{"formula": "the gas-phase reaction SiH3Ph → SiH3 + Ph", "xc": "r2SCAN-D4//PBE0-D3(BJ)", "remark": "not checked against measurements", "bond strength as the dissociation enthalpy at T = 298 K [kJ mol⁻¹]": 373.2}
{"formula": "gas-phase reaction Mo(MeCp)(CO)2(NO) → Mo(MeCp)(CO)2 + NO", "xc": "r2SCAN-D4//PBE0-D3(BJ)", "remark": "not checked against measurements; a ground state's spin is unsure", "bond strength as the dissociation enthalpy at T = 298 K [kJ mol⁻¹]": 370.0}
{"formula": "gas-phase reaction Si(vinyl)Cl3 → SiCl3 + vinyl", "xc": "ωB97M(2)//PBE0-D3(BJ)", "remark": "not checked against measurements", "bond strength as the dissociation enthalpy at T = 298 K [kJ mol⁻¹]": 428.2}
{"formula": "gas-phase reaction SnI3 → SnI2 + I", "xc": "CCSD(T)//PBE0-D3(BJ)", "bond strength as the dissociation enthalpy at T = 298 K [kJ mol⁻¹]": 91.0}
{"formula": "gas-phase reaction Zr(SiMe3)Cl3 → ZrCl3 + SiMe3", "xc": "CCSD(T)//PBE0-D3(BJ)", "remark": "not checked against measurements", "bond strength as the dissociation enthalpy at T = 298 K [kJ mol⁻¹]": 235.8}
{"formula": "gas-phase reaction Cr(CO)5(PMe3) → Cr(CO)5 + PMe3", "xc": "ωB97M(2)//PBE0-D3(BJ)", "remark": "this method missed its lab check", "bond strength as the dissociation enthalpy at T = 298 K [kJ mol⁻¹]": 228.9}
{"formula": "the gas-phase reaction Hf(SH)4 → Hf(SH)3 + SH", "xc": "r2SCAN-D4//PBE0-D3(BJ)", "remark": "not checked against measurements", "bond strength as the dissociation enthalpy at T = 298 K [kJ mol⁻¹]": 394.4}
{"formula": "gas-phase reaction TiF4(PH3) → TiF4 + PH3", "xc": "PBE0-D3(BJ)", "remark": "not checked against measurements", "bond strength as the dissociation enthalpy at T = 298 K [kJ mol⁻¹]": 21.0, "ΔS(298 K, 1 bar) for the reaction [J/(mol K)]": 121}